| formula | space group | method | formation energy [eV atom⁻¹] |
|---|---|---|---|
| ZrAg5 | P4/mmm | r2SCAN | 0.01 |